Computed values

hydroxylated monoclinic ZrO2(-111), with 4.5 bridging OH per nm², carrying the product of O-H* + MoCp2H2 → O-MoH2(C5H5)* + CpH, reaction MoH2(C5H5)* + H2 → MoH3(C5H5)* + H* (with that H on an atom that held the fragment), 1.33 nm² cell, gas at 10 Pa by transition-state theory on HSE06-D3(BJ)//r2SCAN+rVV10 (remark: not checked against measurements; a higher saddle may lie on the way; an unconfirmed saddle; from a constrained structure, not a true saddle) => Arrhenius activation energy of the surface reaction starting from the adsorbed state at 250 °C 0.51 eV, log10 of the forward rate constant from the adsorbed state (s⁻¹) at 250 °C 6.2, log10(k_−1/s⁻¹) for the reverse step at 250 °C 2.0, log10 of the forward rate per site in s⁻¹ at 250 °C, ignoring the reverse reaction -1.5
amorphous MoO3 with 4.1 OH per nm² (a model of molybdenum's native oxide) on which MoF6 has reacted with a surface O-H* to give O-MoF5* and HF, H2 adsorbed, supercell area of 1.46 nm² by transition-state theory on HSE06-D3(BJ)//r2SCAN+rVV10 (remark: not checked against measurements; one patch of a glass that a learned potential made; the precursor's own reaction is doubtful) => log10 of the first-order rate constant for molecular desorption in s⁻¹ at 150 °C 12.6, log10 of the first-order rate constant for molecular desorption in s⁻¹ at 250 °C 12.6, log10 of the first-order rate constant for molecular desorption in s⁻¹ at 350 °C 12.5, log10 of the first-order rate constant for molecular desorption in s⁻¹ at 450 °C 12.5
pristine Pt(111), H2O adsorbed on a full inhibitor layer of trimethoxy(propyl)silane (bound by Si(nPr)(OMe)3 → SiC6H15O3* + ½ H2; 1.8 per nm²), supercell area of 1.67 nm² by r2SCAN+rVV10 => change in the cell's dipole moment on adsorption (positive if its positive end points outward) -0.13 e Å, ΔΦ 0.14 eV, zero-point energy (ZPE) contribution to the adsorption energy 0.08 eV, molar entropy of adsorption (harmonic) at 250 °C and 1 bar -137 J/(mol K)
pristine Ru(0001), reaction SiH2(NEt2)2 → C8H21N2Si* + H* (by C-H scission; SiH2(NEt2)2 = bis(diethylamino)silane) at a full inhibitor layer of butanethiol (bound by BuSH → C4H9S* + ½ H2; 5.7 per nm²), less one molecule per cell,, supercell area of 1.57 nm² by r2SCAN+rVV10 (remark: not checked against measurements; an unconfirmed saddle) => apparent activation energy relative to the separated reactants 0.58 eV, activation barrier from the adsorbed state 1.21 eV, change in transition-state energy due to the inhibitor (inhibited − uninhibited, most favorable site on each) 4.24 eV